First-principles data

Formula; Symmetry; System; Method; Remark; Result; measured
Ca2LaRuO6; R-3; Ir substituting for Ru, 1 in 4; MGGAC; doubtful; "reflectance at 589 nm 18.20 %; refractive index at 589 nm 2.463; extinction coefficient at 589 nm 0.225; refractive index at 193 nm 2.162; extinction coefficient at 193 nm 0.967"; -
strontium calcium copper chloride SrCaCu2Cl8; I422; -; PBEsol; -; "reflectance at 589 nm 12.08 %; refractive index at 589 nm 1.911; extinction coefficient at 589 nm 0.470; refractive index at 193 nm 2.498; extinction coefficient at 193 nm 0.879"; -
ordered Cd0.75Hg0.25S; Pm-3m; -; mTASK; -; "reflectance at 589 nm 21.14 %; refractive index at 589 nm 2.697; refractive index at 193 nm 1.422; extinction coefficient at 193 nm 2.135"; -
Mn3WO6; R-3; Ta substituting for W (site 1 of 2), 1 in 4; r²SCAN; "not the ground state; doubtful: two programs disagree under PBEsol"; "reflectance at 589 nm 19.00 %; extinction coefficient at 589 nm 0.915; extinction coefficient at 193 nm 0.965"; -
FeRu3Al12 intermetallic; Amm2; -; PBEsol; -; "reflectance at 589 nm 47.55 %; refractive index at 589 nm 4.714; extinction coefficient at 589 nm 1.817; refractive index at 193 nm 1.195; extinction coefficient at 193 nm 2.616"; -
Pt2CoAl3 intermetallic; P4/mmm; -; PBEsol; -; "reflectance at 589 nm 48.88 %; refractive index at 589 nm 2.892; extinction coefficient at 589 nm 2.735; refractive index at 193 nm 2.238; extinction coefficient at 193 nm 2.151"; -
vanadium indium oxide VIn3O6; R3; -; PBEsol; -; "reflectance at 589 nm 13.37 %; refractive index at 589 nm 2.126; extinction coefficient at 589 nm 0.210; refractive index at 193 nm 1.904; extinction coefficient at 193 nm 1.250"; -
Sc2Pd4Zn3 intermetallic; C2/m; -; r²SCAN; -; "reflectance at 589 nm 55.78 %; refractive index at 589 nm 2.302; extinction coefficient at 589 nm 3.149; refractive index at 193 nm 1.394; extinction coefficient at 193 nm 2.054"; -
lithium copper silver chloride LiCu2AgCl4; I-4; -; PBEsol; -; "reflectance at 589 nm 12.95 %; refractive index at 589 nm 2.108; extinction coefficient at 589 nm 0.160; refractive index at 193 nm 2.181; extinction coefficient at 193 nm 0.809"; -
magnesium indium gallium oxide MgIn4GaO8; R3m; -; PBEsol; -; "reflectance at 589 nm 3.431 %; refractive index at 589 nm 1.375; extinction coefficient at 589 nm 0.235; refractive index at 193 nm 2.195; extinction coefficient at 193 nm 0.892"; -
copper silver chloride CuAgCl8; C2; -; SOGGA11; -; "reflectance at 589 nm 11.02 %; refractive index at 589 nm 1.724; extinction coefficient at 589 nm 0.575; refractive index at 193 nm 1.916; extinction coefficient at 193 nm 0.035"; -
Sc2Zn2Sn; C2/m; -; PBEsol; -; "reflectance at 589 nm 50.71 %; refractive index at 589 nm 3.066; extinction coefficient at 589 nm 2.889; refractive index at 193 nm 0.926; extinction coefficient at 193 nm 2.352"; -
CuIn2SbSe2; F222; -; r²SCAN; -; "reflectance at 589 nm 28.43 %; refractive index at 589 nm 3.149; extinction coefficient at 589 nm 0.622; refractive index at 193 nm 1.472; extinction coefficient at 193 nm 1.940"; -
galena (PbS); -; point defect Bi_{Pb}, 1 out of 16; r²SCAN+rVV10; -; "reflectance at 589 nm 44.05 %; refractive index at 589 nm 4.720; extinction coefficient at 589 nm 1.013; refractive index at 193 nm 0.783; extinction coefficient at 193 nm 1.684"; -
Ca3CoMnO6; R-3c; -; r²SCAN; -; "reflectance at 589 nm 19.82 %; refractive index at 589 nm 2.583; extinction coefficient at 589 nm 0.222; refractive index at 193 nm 1.917; extinction coefficient at 193 nm 0.975"; -
Cu2GeHgS2Te2; Fmm2; -; r²SCAN; -; "reflectance at 589 nm 32.78 %; refractive index at 589 nm 3.153; extinction coefficient at 589 nm 1.231; refractive index at 193 nm 1.934; extinction coefficient at 193 nm 1.908"; -
ScPtSn intermetallic; P-62m; -; MS2; -; "reflectance at 589 nm 50.83 %; refractive index at 589 nm 4.263; extinction coefficient at 589 nm 2.642; refractive index at 193 nm 1.591; extinction coefficient at 193 nm 2.337"; -
AlIn3N4O4Zn4; P1; -; N12-SX; -; "reflectance at 589 nm 17.33 %; refractive index at 589 nm 2.426; extinction coefficient at 589 nm 0.028; refractive index at 193 nm 2.289; extinction coefficient at 193 nm 0.768"; -
MoVPt2Se8; P2; -; rev-vdW-DF2; doubtful; "reflectance at 589 nm 46.90 %; refractive index at 589 nm 3.917; extinction coefficient at 589 nm 2.308; refractive index at 193 nm 1.568; extinction coefficient at 193 nm 1.688"; -
Sc2SbAsO8; P-1; -; HSE06+BSE; -; "reflectance at 589 nm 12.62 %; refractive index at 589 nm 2.102"; -
titanium niobium germanide TiNb2Ge2; P4/mbm; -; r²SCAN; -; "reflectance at 589 nm 51.66 %; refractive index at 589 nm 3.119; refractive index at 193 nm 2.373; extinction coefficient at 193 nm 2.712"; -
ordered Cd0.5Hg0.5O; Pmmn; -; r²SCAN+rVV10; -; "reflectance at 589 nm 26.63 %; refractive index at 589 nm 2.864; extinction coefficient at 589 nm 0.826; refractive index at 193 nm 1.795; extinction coefficient at 193 nm 1.075"; -
tin silicide Sn11Si; C2; -; PBEsol; -; "reflectance at 589 nm 68.31 %; refractive index at 589 nm 4.003; extinction coefficient at 589 nm 5.050; refractive index at 193 nm 0.465; extinction coefficient at 193 nm 2.119"; -
orthorhombic perovskite CaO3Zr; -; -; HSE06+BSE; -; "reflectance at 589 nm 13.43 %; refractive index at 589 nm 2.157"; refractive index = 2.05 (orthorhombic perovskite, at 589 nm, least principal value)